Simulation summary

crystal, system, theory, remark, O 1s XPS binding energy shift (initial-state approximation) referenced to the mean of all O sites in the defect-free film [eV], initial-state O 1s core-level binding energy shift relative to the same atom in the defect-free structure [eV]
amorphous In-Ga-Zn oxide (In:Ga:Zn = 4:1:1), "O atom (bonded to 2 In and 1 Ga; 3.33 Å from the defect) at interstitial H (charge -1; as H on metal; nearest metals Zn at 1.6 Å, In at 1.9 Å, Ga at 2.8 Å, In at 2.9 Å and Ga at 3.0 Å)", r2SCAN, "not checked against measurements; a learned potential made the glass; usually not the lowest form at this charge; includes a lasting rearrangement of the glass; without the cell's charged background, about 0.2 eV higher per unit of positive charge; with the core hole its sign may differ", 0.01, -0.07